DFT results

Q: What does r2SCAN+U give for sodium aluminum chromium fluoride (NaAlCrF6) (P42nm) (remark: the magnetic order is undecided)?
A: The magnetic moment per atom is 0.44 μ_B/atom.